Calculated properties

When [VCl(OH)<sub>2</sub>(H<sub>2</sub>O)<sub>3</sub>] in water (octahedrally coordinated, triplet spin state) is calculated with B3LYP-D4/C-PCM with no outer waters, the internuclear distance of the V–Cl bond is 2.420 Å, the V–O(hydroxo) bond length is 1.874 Å, the minimum V–O(H2O) bond distance is 2.155 Å and the largest V–O<sub>w</sub> bond distance is 2.207 Å.